First-principles data

When Sc replacing Ti in rutile TiO2 is calculated with DFT (r2SCAN), the Sc displacement from the ideal lattice site, charge state +1 is 0.12 Å.